DFT results

| formula | space group | system | method | result |
|---|---|---|---|---|
| β-HfMo2O8 | C2/c | (110) surface, ending in O over half a plane of Mo, O, O, 2 O and MoO | DFT (r2SCAN) | surface relaxation Δz of the outer O atoms (relative to the slab center, outward positive) -0.54 angstrom |
| Ag5(PO4)Se (001) surface | P4/nmm | Se-terminated, with 4 Ag beneath | DFT (r2SCAN) | surface relaxation Δz of the outer Se atoms (relative to the slab center, outward positive) -0.01 angstrom |
| SrPd2Al9 intermetallic | I4_1/amd | (100) surface, terminated by half a layer of SrPdAl, with 2 Al beneath | DFT (r2SCAN) | surface relaxation Δz of the outer Sr atoms (relative to the slab center, outward positive) 0.04 angstrom; surface relaxation Δz of the outer Pd atoms (relative to the slab center, outward positive) -0.21 angstrom; surface relaxation Δz of the outer Al atoms (relative to the slab center, outward positive) -0.10 angstrom |
| G-phase MnAl12 (100) surface | - | terminated by 4 Al, with MnAl4 beneath | DFT (r2SCAN) | surface relaxation Δz of the outer Al atoms (relative to the slab center, outward positive) -0.16 angstrom |
| Sr2BN2F | Pnma | (001) surface, ending in Sr over N | DFT (r2SCAN) | surface relaxation Δz of the outer Sr atoms (relative to the slab center, outward positive) -0.20 angstrom |
| Sr2SnGeTe4 (001) surface | P2/m | terminated by half a layer of SnGe, with 2 Te beneath | r²SCAN+rVV10 | surface relaxation Δz of the outer Ge atoms (relative to the slab center, outward positive) -0.57 angstrom; surface relaxation Δz of the outer Sn atoms (relative to the slab center, outward positive) -0.30 angstrom |
| calcium hafnium sulfide CaHfS3 | Pnma | (100) surface, terminated by 2 S, with Ca beneath | DFT (r2SCAN) | surface relaxation Δz of the outer S atoms (relative to the slab center, outward positive) -0.16 angstrom |
| barium yttrium oxide Ba2Y2O5 | C2/m | (100) surface, O-terminated, with Ba beneath | DFT (r2SCAN) | surface relaxation Δz of the outer O atoms (relative to the slab center, outward positive) -0.16 angstrom |
| vanadium nickel germanide VNiGe | Pnma | (210) surface, Ge-terminated, with V beneath | DFT (r2SCAN) | surface relaxation Δz of the outer Ge atoms (relative to the slab center, outward positive) 0.07 angstrom |
| YPt2Ge2 | P4/nmm | (100) surface, ending in YPt2Ge2 over YPt2Ge2 | DFT (r2SCAN) | surface relaxation Δz of the outer Y atoms (relative to the slab center, outward positive) -0.34 angstrom |
| SrCaZnSbAs (100) surface | Cmc2_1 | SrCaZnSbAs-terminated, with SrCaZnSbAs beneath | r²SCAN+rVV10 | surface relaxation Δz of the outer Sb atoms (relative to the slab center, outward positive) 0.14 angstrom; surface relaxation Δz of the outer Zn atoms (relative to the slab center, outward positive) -0.26 angstrom; surface relaxation Δz of the outer Sr atoms (relative to the slab center, outward positive) -0.04 angstrom; surface relaxation Δz of the outer As atoms (relative to the slab center, outward positive) 0.04 angstrom; surface relaxation Δz of the outer Ca atoms (relative to the slab center, outward positive) -0.11 angstrom |
| FeGa2(PO4)3 (10-1) surface | C2 | O-terminated, with O and GaPO2 beneath | r²SCAN+U | surface relaxation Δz of the outer O atoms (relative to the slab center, outward positive) -0.84 angstrom |
| BaSrZn2Sn2 intermetallic | P-3m1 | (10-12) surface, Sn-terminated, with Zn beneath | DFT (r2SCAN) | surface relaxation Δz of the outer Sn atoms (relative to the slab center, outward positive) -0.07 angstrom |
| CuS2 | Pnnm | (100) surface, ending in S over Cu | DFT (r2SCAN) | surface relaxation Δz of the outer S atoms (relative to the slab center, outward positive) -0.01 angstrom |
| lithium strontium nickel nitride Li3Sr3Ni4N4 | Immm | (001) surface, Sr-terminated, with LiNi2N2 beneath | DFT (r2SCAN) | surface relaxation Δz of the outer Sr atoms (relative to the slab center, outward positive) -0.08 angstrom |
| cesium potassium molybdenum oxide CsKMo3O10 | P-1 | (001) surface, O-terminated, with Cs beneath | DFT (r2SCAN) | surface relaxation Δz of the outer O atoms (relative to the slab center, outward positive) -0.08 angstrom |
| YScAl4 intermetallic | F-43m | (110) surface, terminated by half a layer of Al, with YScAl2 beneath | DFT (r2SCAN) | surface relaxation Δz of the outer Al atoms (relative to the slab center, outward positive) -0.15 angstrom |
| copper titanium sulfide Cu2TiS4 | Imma | (011) surface, terminated by half a layer of CuTi2, with 3 S beneath | DFT (r2SCAN) | surface relaxation Δz of the outer Cu atoms (relative to the slab center, outward positive) -1.27 angstrom; surface relaxation Δz of the outer Ti atoms (relative to the slab center, outward positive) -2.05 angstrom |
| chromium molybdenum oxide CrMoO4 | Cmm2 | (111) surface, terminated by half a layer of Cr, with O and MoO beneath | DFT (r2SCAN) | surface relaxation Δz of the outer Cr atoms (relative to the slab center, outward positive) -0.81 angstrom |
| YPd intermetallic | Cmcm | (110) surface, Pd-terminated, with Y beneath | DFT (r2SCAN) | surface relaxation Δz of the outer Pd atoms (relative to the slab center, outward positive) -0.24 angstrom |
| strontium silver telluride SrAg2Te2 | P-3m1 | (10-12) surface, Te-terminated, with Ag beneath | r²SCAN+rVV10 | surface relaxation Δz of the outer Te atoms (relative to the slab center, outward positive) 0.16 angstrom |
| alpha-Ca3Al2N4 (100) surface | - | Ca-terminated, with N beneath | DFT (r2SCAN) | surface relaxation Δz of the outer Ca atoms (relative to the slab center, outward positive) -0.11 angstrom |
| Ca2Fe2Ge2C (001) surface | C2/m | CaGe-terminated, with Fe beneath | DFT (r2SCAN) | surface relaxation Δz of the outer Ge atoms (relative to the slab center, outward positive) -0.06 angstrom; surface relaxation Δz of the outer Ca atoms (relative to the slab center, outward positive) -0.03 angstrom |
| SnO | Pmn21 | (010) surface, ending in Sn over O | r²SCAN+rVV10 | surface relaxation Δz of the outer Sn atoms (relative to the slab center, outward positive) 0.02 angstrom |
| NiMn(SeO4)2 (10-12) surface | P-3m1 | O-terminated, with 2 O beneath | r²SCAN+U | surface relaxation Δz of the outer O atoms (relative to the slab center, outward positive) -0.67 angstrom |
| NbPS | Immm | (010) surface, ending in P over Nb2S2 | DFT (r2SCAN) | surface relaxation Δz of the outer P atoms (relative to the slab center, outward positive) -0.03 angstrom |
| silver cobalt fluoride AgCoF3 | R-3c | (11-20) surface, terminated by 2 F, with F beneath | r²SCAN+U | surface relaxation Δz of the outer F atoms (relative to the slab center, outward positive) -0.28 angstrom |
| cadmium zinc oxide Cd2ZnO3 | Imm2 | (110) surface, terminated by half a layer of O, with Cd beneath | DFT (r2SCAN) | surface relaxation Δz of the outer O atoms (relative to the slab center, outward positive) -0.31 angstrom |
| silver bismuth fluoride AgBiF4 | P4/mmm | (100) surface, terminated by half a layer of AgF2, with BiF2 beneath | DFT (r2SCAN) | surface relaxation Δz of the outer Ag atoms (relative to the slab center, outward positive) -0.18 angstrom; surface relaxation Δz of the outer F atoms (relative to the slab center, outward positive) -0.24 angstrom |
| CaCN2 (100) surface | Pnma | N-terminated, with Ca beneath | DFT (r2SCAN) | surface relaxation Δz of the outer N atoms (relative to the slab center, outward positive) -0.11 angstrom |
| SrMg9Al2 intermetallic | I4_1/amd | (110) surface, terminated by half a layer of SrMg, with 2 Mg beneath | DFT (r2SCAN) | surface relaxation Δz of the outer Sr atoms (relative to the slab center, outward positive) -0.34 angstrom; surface relaxation Δz of the outer Mg atoms (relative to the slab center, outward positive) -0.18 angstrom |
| A15 Mo3Sn (111) surface | Pm-3n | terminated by half a layer of Mo, with Sn beneath | DFT (r2SCAN) | surface relaxation Δz of the outer Mo atoms (relative to the slab center, outward positive) -0.36 angstrom |